First-principles data

[r2SCAN+rVV10] Im-3m W(110) on Pnma CaSnO3(001), fit 2: shortest distance across = 2.02 Å, interface dipole = 1.37 eV
[r2SCAN+rVV10] orthorhombic perovskite BaPbO₃(001) covered by tetragonal NbP(101): shortest distance across = 1.92 Å, interface dipole = -0.672 eV
[r2SCAN+rVV10] hexagonal MoTe₂(0001) covered by post-perovskite CaPtO₃(010): work of separation = 0.709 J/m², shortest distance across = 3.27 Å, interface dipole = -2.30 eV
[r2SCAN+rVV10] FeB-type TiB(101) covered by cubic RuAl(100), fit 4: work of separation = 6.63 J/m², shortest distance across = 2.31 Å, contact potential = 1.02 eV